Formula, System, Theory, Nearest-neighbor Ru-P distance (charge state -2) [Å], off-centre displacement of the Ru atom at charge -2 [Å]
GaP (gallium phosphide), substitutional Ru on the Ga site (Ru_Ga), hybrid DFT (HSE06), 2.24, 0.19